When an isolated sheet of TlAsS<sub>2</sub> (P-1) (2 layers) is calculated with SG4, the EA is 3.5 eV.
When ordered Hg<sub>0.5</sub>Zn<sub>0.5</sub>Te (100) (Pna2<sub>1</sub>) (11.5 Å film) is calculated with HISS, the EA is 3.8 eV.